Compound	Case	Theory	Remark	Result
hydroxyl-terminated wurtzite ZnO(0001) with bridging OH at a surface density of 5.6 nm⁻²	O atom (bonded to C; 3.7 Å above the adsorbate-free surface's top heavy atom; one of 3 alike) of intact adsorbed Mo(CO)6, surface coverage 0.92 nm⁻²	r²SCAN+rVV10	the slab has an unscreened polarization field; a bond of the surface opens	r(O-C) 1.15 Å
amorphous HfO₂ with a surface fluorine density of 6.7 nm⁻²	O atom (bonded to C) of intact adsorbed CO2, surface coverage 0.84 nm⁻²	r²SCAN+rVV10	one small patch, and a learned potential made the glass; the surface is metastable, as it has a lower form; a bond of the surface opens	r(O-C) 1.15 Å; Δz above the uppermost heavy atom of the adsorbate-free surface 0.7 Å